| Formula | Space group | Case | Theory | Volume [Å³/atom] |
|---|---|---|---|---|
| LaC9 | C2/m | no spin | r²SCAN+rVV10 | 10.4 |
| rhombohedral TlCoO<sub>2</sub> | R32 | - | r2SCAN meta-GGA | 15.5 |
| CsYW2O8 | P2/c | - | HSE06 hybrid DFT | 16.6 |
| cubic LiLaTe<sub>2</sub> | Fm-3m | - | DFT (PBE) | 29.0 |